Calculated properties

Crystal, Symmetry, System, Functional, Remark, Result
LaYZn2In2, No. 164, "(11-20) slab, 7.0 Å thick film", r²SCAN, -, average distance from each atom to its closest neighbor 2.868 Å; slab thickness d between the centres of the outermost atoms 5.003 Å; separation of the closest pair of atoms 2.717 Å
M'-GdTaO4, -, "Gd-site Lu (Lu_Gd), 1-in-4 replacement", PBEsol, -, computed largest gap near EF 3.527 eV; computed energy of the lowest unoccupied state relative to the highest occupied state 3.527 eV
U2AsN2, No. 164, "neutral missing U atom (V_U), simulation box of 30 atoms", PBEsol, -, mean outward NN displacement Δr around the defect 0.281 Å; max. displacement of host atoms 0.309 Å
Ag4CuAl3, No. 10, -, MACE-MPA-0 (machine-learned potential), without LO-TO splitting, highest phonon wavenumber at q = 0 (without LO–TO splitting) 254 cm-1
CaPd4Sn2, No. 140, "(101) slab, 5.8 Å thick film", PBEsol, -, WF 4.2 eV
Hf5Ru6Sn, Immm, -, r²SCAN, -, density of states within about 0.4 eV of the Fermi energy 0.150 states/eV per atom
Cu2CdSiS4, No. 31, "Si-site As (As_Si), 1-in-4 replacement", r²SCAN, -, total spin magnetic moment of the cell 1 Bohr magnetons; maximum spin magnetic moment on a single atom 0.153 Bohr magnetons
LaPdSn, No. 189, -, WC, -, density of states within about 0.2 eV of the Fermi energy 0.317 states/eV per atom
IrNiCu2Al4, No. 35, "neutral Ir antisite on the Ni site (Ir_Ni), 32-atom simulation cell, with respect to the elemental phases", LDA, doubtful: it includes the strain energy of another functional's geometry, E_f -1.3 eV
MnRuCoGa, No. 216, "(110) slab, 4.1 Å thick film", r²SCAN, -, magnetization M 1.8 μB/atom
PtSSe, No. 164, "free-standing 2D crystal, 1-layer", optB88-vdW, doubtful, ionization potential 5.6 eV
TaPt4, No. 12, "neutral missing Ta atom (V_Ta), Pt-rich case, periodic cell with 30 atoms", SevenNet-0 (machine-learned potential), -, E_f 0.5 eV
Cu3AgSn2S4Se2, No. 1, -, PET-OMAD-S (machine-learned potential), -, arithmetic mean of the Voigt and Reuss shear moduli 20.09 GPa; Hill Young's modulus EH 54.71 GPa; ω_max(Γ) of the simulation cell 344.1 cm-1; alloy formation enthalpy from the Cmc21 parent compounds Ag2SnS2Se and Cu2SnS2Se 3.521 meV per atom; νH 0.362; longitudinal sound velocity vl (polycrystalline) 4.181 km/s
ZrSi2O6, C2/c, "(001) surface, 5.1 Å film", PBEsol, -, ionization potential 7.1 eV
TaW4Mo, P-3m1, "neutral W vacancy (next to 3 Ta and 5 W), 36-atom cell, from the pure elements", r2SCAN+D3(BJ)+SOC, doubtful: it includes the strain energy of another functional's geometry, E_f 4.0 eV
La6Ag5Al, -, "slab cut parallel to the (010) plane, approximately 8 Å thick, {110} in cubic notation, with zinc replacing the outermost silver", r²SCAN, -, WF 3.1 eV
Pd8In, I4/mmm, "(110) surface, 11.8 Å film", HSE06, -, computed energy gap 0.0 eV
LaAgZn2, Fm-3m, "Al substituting for Zn, 1 in 16", r²SCAN, -, a-axis lattice constant 6.921 Å; avg. dopant–NN distance (8 neighbors) 2.995 Å; relative change in volume per atom 0.228 %
Zr3Co2In3, No. 157, "neutral In antisite on the Co site (In_Co), 24-atom simulation cell, with respect to the elemental phases", r2SCAN+rVV10, -, E_f 0.6 eV
La2Rh2In, No. 127, -, SevenNet-l3i5 (machine-learned potential), -, mean atomic volume 24 Å^3/atom
Sc4ZrTi3Co8, No. 221, -, SevenNet-0 (machine-learned potential), -, mean atomic volume 15 Å^3/atom
CsNa2H3, No. 71, "neutral missing H atom (V_H) (4-fold site), simulation box of 30 atoms", PBEsol+D3(BJ), -, total spin magnetic moment of the cell 0.999 Bohr magnetons; maximum spin magnetic moment on a single atom 0.019 Bohr magnetons
TiMo3Se8, No. 25, "Se-site As (As_Se) (site 3 of 4), 1-in-16 replacement", r²SCAN, doubtful: it includes the strain energy of another functional's geometry, ΔE_sub 1.5 eV
CdZn3S2Te2, P3m1, -, PET-MAD-S 1.6 (machine-learned potential), without LO-TO splitting, highest phonon wavenumber at q = 0 (without LO–TO splitting) 312 cm-1